La2Ir4InGa3 (P-4m2) by r2SCAN -> 5s-projected electron count per In site in the occupied bands 1.1, normalized first moment of the occupied In 5s projected density of states about EF -6.29 eV, 5p-projected electron count per In site in the occupied bands 1.9, normalized first moment of the occupied In 5p projected density of states about EF -3.75 eV, 4s-projected electron count per Ga site in the occupied bands 1.1, normalized first moment of the occupied Ga 4s projected density of states about EF -7.07 eV
LiAsF6·H2O (Imma) by r2SCAN -> 1s-projected electron count per H site in the occupied bands 0.3, band center ε_1s − E_VBM of occupied H states -5.32 eV, 4s-projected electron count per As site in the occupied bands 0.6, band center ε_4s − E_VBM of occupied As states -9.31 eV, 4p-projected electron count per As site in the occupied bands 0.9, band center ε_4p − E_VBM of occupied As states -5.51 eV
Au4Bi3Sb (Pm-3m) by r2SCAN+rVV10 -> 5s-projected electron count per Sb site in the occupied bands 1.9, normalized first moment of the occupied Sb 5s projected density of states about EF -9.26 eV, 5p-projected electron count per Sb site in the occupied bands 3.4, normalized first moment of the occupied Sb 5p projected density of states about EF -3.30 eV
VSnKCl6 (P312) by r2SCAN+U+rVV10 -> 3p-projected electron count per K site in the occupied bands 6.0, band center ε_3p − E_VBM of occupied K states -12.86 eV, 5s-projected electron count per Sn site in the occupied bands 1.9, band center ε_5s − E_VBM of occupied Sn states -4.87 eV, 5p-projected electron count per Sn site in the occupied bands 1.3, 3d-projected electron count per V site in the occupied bands 3.4
C15H8ClFO2 (P-1) by r2SCAN+rVV10 -> 3p-projected electron count per Cl site in the occupied bands 5.1, band center ε_3p − E_VBM of occupied Cl states -3.33 eV, 2p-projected electron count per F site in the occupied bands 5.3, band center ε_2p − E_VBM of occupied F states -5.96 eV
Rb3Pr2NdO6 (C2/m) by r2SCAN -> 4p-projected electron count per Rb site in the occupied bands 5.9, band center ε_4p − E_VBM of occupied Rb states -9.89 eV, 5d-projected electron count per Pr site in the occupied bands 1.3, band center ε_5d − E_VBM of occupied Pr states -1.38 eV, 5d-projected electron count per Nd site in the occupied bands 1.3, band center ε_5d − E_VBM of occupied Nd states -1.37 eV
Rh6BaGe4 (P-6m2) by r2SCAN -> 5p-projected electron count per Ba site in the occupied bands 5.9, normalized first moment of the occupied Ba 5p projected density of states about EF -12.84 eV, 4d-projected electron count per Rh site in the occupied bands 8.4, normalized first moment of the occupied Rh 4d projected density of states about EF -2.43 eV, 4s-projected electron count per Ge site in the occupied bands 1.4, normalized first moment of the occupied Ge 4s projected density of states about EF -9.16 eV
IrHg3K2O6 (C2/m) by r2SCAN -> 3p-projected electron count per K site in the occupied bands 5.9, normalized first moment of the occupied K 3p projected density of states about EF -13.04 eV, 5d-projected electron count per Hg site in the occupied bands 9.9, normalized first moment of the occupied Hg 5d projected density of states about EF -6.54 eV, 5d-projected electron count per Ir site in the occupied bands 6.4, normalized first moment of the occupied Ir 5d projected density of states about EF -3.88 eV
MnCuSrS3 (P2_1/m) by r2SCAN -> 3d-projected electron count per Cu site in the occupied bands 9.6, normalized first moment of the occupied Cu 3d projected density of states about EF -2.38 eV, 3d-projected electron count per Mn site in the occupied bands 5.3, normalized first moment of the occupied Mn 3d projected density of states about EF -3.34 eV, 3p-projected electron count per S site in the occupied bands 5.1, normalized first moment of the occupied S 3p projected density of states about EF -3.19 eV
PdScAs (Pnma) by r2SCAN -> 3d-projected electron count per Sc site in the occupied bands 1.9, normalized first moment of the occupied Sc 3d projected density of states about EF -2.80 eV, 4d-projected electron count per Pd site in the occupied bands 9.2, normalized first moment of the occupied Pd 4d projected density of states about EF -3.73 eV, 4s-projected electron count per As site in the occupied bands 1.5, normalized first moment of the occupied As 4s projected density of states about EF -12.23 eV
Ga3AuLa2 (Pmm2) by r2SCAN -> 5d-projected electron count per La site in the occupied bands 2.0, normalized first moment of the occupied La 5d projected density of states about EF -2.02 eV, 4f-projected electron count per La site in the occupied bands 0.1, normalized first moment of the occupied La 4f projected density of states about EF -1.55 eV, 5d-projected electron count per Au site in the occupied bands 9.5, normalized first moment of the occupied Au 5d projected density of states about EF -5.01 eV
Y3Cu3Al8 (Immm) by r2SCAN -> 4d-projected electron count per Y site in the occupied bands 2.3, normalized first moment of the occupied Y 4d projected density of states about EF -2.16 eV, 3d-projected electron count per Cu site in the occupied bands 9.7, normalized first moment of the occupied Cu 3d projected density of states about EF -3.67 eV, 3p-projected electron count per Al site in the occupied bands 2.3, normalized first moment of the occupied Al 3p projected density of states about EF -3.18 eV
C14H18N4Se2 (P-1) by r2SCAN+rVV10 -> 4p-projected electron count per Se site in the occupied bands 3.9, band center ε_4p − E_VBM of occupied Se states -2.60 eV
C12H12Br2CuN2O3 (P-1) by r2SCAN+rVV10 -> 2p-projected electron count per N site in the occupied bands 3.4, band center ε_2p − E_VBM of occupied N states -5.54 eV, 1s-projected electron count per H site in the occupied bands 0.6, band center ε_1s − E_VBM of occupied H states -6.38 eV, 3d-projected electron count per Cu site in the occupied bands 9.2, band center ε_3d − E_VBM of occupied Cu states -2.46 eV
YRhCuGe2 (I-4m2) by r2SCAN -> 4s-projected electron count per Ge site in the occupied bands 1.3, normalized first moment of the occupied Ge 4s projected density of states about EF -9.47 eV, 4p-projected electron count per Ge site in the occupied bands 3.0, normalized first moment of the occupied Ge 4p projected density of states about EF -3.63 eV
Rb3Np2PuSe6 (C2/m) by r2SCAN+rVV10 -> 4p-projected electron count per Rb site in the occupied bands 6.0, band center ε_4p − E_VBM of occupied Rb states -11.63 eV, 6d-projected electron count per Np site in the occupied bands 1.9, 5f-projected electron count per Np site in the occupied bands 4.2, band center ε_5f − E_VBM of occupied Np states -0.53 eV, 6d-projected electron count per Pu site in the occupied bands 2.0
In4Y3La (Pmma) by r2SCAN -> 5s-projected electron count per In site in the occupied bands 1.2, normalized first moment of the occupied In 5s projected density of states about EF -5.71 eV, 5p-projected electron count per In site in the occupied bands 2.2, normalized first moment of the occupied In 5p projected density of states about EF -2.04 eV
SnPb3Sr2Se6 (C2/m) by r2SCAN+rVV10 -> 6s-projected electron count per Pb site in the occupied bands 2.0, band center ε_6s − E_VBM of occupied Pb states -7.56 eV, 6p-projected electron count per Pb site in the occupied bands 1.6, 5s-projected electron count per Sn site in the occupied bands 1.9, band center ε_5s − E_VBM of occupied Sn states -5.73 eV, 5p-projected electron count per Sn site in the occupied bands 1.7
PdMnSi (Pnma) by r2SCAN -> 3d-projected electron count per Mn site in the occupied bands 5.7, normalized first moment of the occupied Mn 3d projected density of states about EF -2.97 eV, 4d-projected electron count per Pd site in the occupied bands 9.3, normalized first moment of the occupied Pd 4d projected density of states about EF -4.51 eV, 3p-projected electron count per Si site in the occupied bands 3.2, normalized first moment of the occupied Si 3p projected density of states about EF -4.15 eV
Ga3Y2Ge2 (C2/m) by r2SCAN -> 4d-projected electron count per Y site in the occupied bands 2.2, normalized first moment of the occupied Y 4d projected density of states about EF -2.53 eV, 4s-projected electron count per Ga site in the occupied bands 1.1, normalized first moment of the occupied Ga 4s projected density of states about EF -6.01 eV, 4p-projected electron count per Ga site in the occupied bands 1.9, normalized first moment of the occupied Ga 4p projected density of states about EF -3.60 eV
Rh3Sc5 (P6_3/mcm) by r2SCAN -> 3d-projected electron count per Sc site in the occupied bands 1.8, normalized first moment of the occupied Sc 3d projected density of states about EF -2.04 eV, 4d-projected electron count per Rh site in the occupied bands 8.5, normalized first moment of the occupied Rh 4d projected density of states about EF -2.80 eV
NpCeSr2P4 (P2/m) by r2SCAN+rVV10 -> 3p-projected electron count per P site in the occupied bands 4.1, band center ε_3p − E_VBM of occupied P states -1.53 eV
BaTm2NiO5 (Pnma) by r2SCAN+U -> 2p-projected electron count per O site in the occupied bands 5.1, band center ε_2p − E_VBM of occupied O states -2.37 eV
AlHgKF6 (P-31c) by r2SCAN -> 2p-projected electron count per F site in the occupied bands 5.7, band center ε_2p − E_VBM of occupied F states -2.15 eV
SnAl3La4 (Pmm2) by r2SCAN -> 5s-projected electron count per Sn site in the occupied bands 1.3, normalized first moment of the occupied Sn 5s projected density of states about EF -7.39 eV, 5p-projected electron count per Sn site in the occupied bands 2.9, normalized first moment of the occupied Sn 5p projected density of states about EF -2.04 eV
Eu2Pt3CuSi4 (P-4m2) by r2SCAN -> 3d-projected electron count per Cu site in the occupied bands 9.7, normalized first moment of the occupied Cu 3d projected density of states about EF -3.38 eV, 3p-projected electron count per Si site in the occupied bands 2.8, normalized first moment of the occupied Si 3p projected density of states about EF -3.75 eV
LaAu5In (I-4m2) by r2SCAN -> 5d-projected electron count per La site in the occupied bands 2.2, normalized first moment of the occupied La 5d projected density of states about EF -3.06 eV, 4f-projected electron count per La site in the occupied bands 0.2, normalized first moment of the occupied La 4f projected density of states about EF -2.59 eV, 5d-projected electron count per Au site in the occupied bands 9.7, normalized first moment of the occupied Au 5d projected density of states about EF -4.67 eV
Co3Se2S2 (C2/m) by r2SCAN -> 3d-projected electron count per Co site in the occupied bands 7.7, normalized first moment of the occupied Co 3d projected density of states about EF -2.43 eV, 4p-projected electron count per Se site in the occupied bands 4.5, normalized first moment of the occupied Se 4p projected density of states about EF -4.12 eV, 3p-projected electron count per S site in the occupied bands 4.5, normalized first moment of the occupied S 3p projected density of states about EF -4.51 eV
Ga4Y2Ba6O15 (P2/c) by r2SCAN -> 5p-projected electron count per Ba site in the occupied bands 5.9, band center ε_5p − E_VBM of occupied Ba states -10.44 eV, 4d-projected electron count per Y site in the occupied bands 1.3, band center ε_4d − E_VBM of occupied Y states -2.02 eV, 4s-projected electron count per Ga site in the occupied bands 0.5, band center ε_4s − E_VBM of occupied Ga states -4.87 eV
La2AgAuGe2 (P3m1) by r2SCAN -> 5d-projected electron count per Au site in the occupied bands 9.5, normalized first moment of the occupied Au 5d projected density of states about EF -5.44 eV, 4s-projected electron count per Ge site in the occupied bands 1.4, normalized first moment of the occupied Ge 4s projected density of states about EF -8.79 eV, 4p-projected electron count per Ge site in the occupied bands 3.2, normalized first moment of the occupied Ge 4p projected density of states about EF -2.48 eV
C10H5IO3 (P-1) by r2SCAN+rVV10 -> 2p-projected electron count per C site in the occupied bands 2.5, band center ε_2p − E_VBM of occupied C states -5.50 eV, 1s-projected electron count per H site in the occupied bands 0.7, band center ε_1s − E_VBM of occupied H states -6.40 eV, 2p-projected electron count per O site in the occupied bands 4.3, band center ε_2p − E_VBM of occupied O states -4.26 eV
Pt3NiLa2P4 (P-4m2) by r2SCAN -> 5d-projected electron count per La site in the occupied bands 2.3, normalized first moment of the occupied La 5d projected density of states about EF -3.36 eV, 4f-projected electron count per La site in the occupied bands 0.2, normalized first moment of the occupied La 4f projected density of states about EF -2.22 eV, 3d-projected electron count per Ni site in the occupied bands 8.9, normalized first moment of the occupied Ni 3d projected density of states about EF -1.67 eV